First-principles data

Q: What does r2SCAN ΔSCF on r2SCAN+rVV10 geometries give for a surface Ru atom (bonded to O and 9 Ru, and to Cl of the adsorbate; 1.1 Å below the adsorbate-free surface's top heavy atom; one of 2 alike) beside intact adsorbed BCl3 on Ru(0001), with a quarter layer of O in hcp hollows (2×2) (coverage 0.99 per nm²) (remark: its lab check passed, but had no case like this; at best metastable, as a reacted form is lower)?
A: The Fermi-referenced Ru 3d5/2 XPS binding energy calibrated to a single measured peak is 280.11 eV, the XPS chemical shift of Ru 3d5/2 from the substrate component is 0.11 eV, the initial-state term of ΔE_B(Ru 3d5/2) relative to the substrate line is 0.18 eV and the Ru 3d5/2 core-level shift from the substrate line (final-state part only) is -0.07 eV.

Task: estimate the PBEsol ΔSCF on r2SCAN+rVV10 geometries result for a surface Ru atom (bonded to 6 Al and 4 Ru, and to Cl of the adsorbate; level with the adsorbate-free surface's top heavy atom; one of 2 alike) beside reacted MoCl5 (split into Cl4Mo (on Al and Ru) and Cl (on Al and Ru)) on bare (110) face of RuAl (coverage 1.00 × 10¹⁴ cm⁻²) (remark: its lab check passed, but had no case like this; its calibration, in a metal, may not carry over; other products may be lower).
Answer: Fermi-referenced Ru 3d5/2 XPS binding energy calibrated to a single measured peak 278.64 eV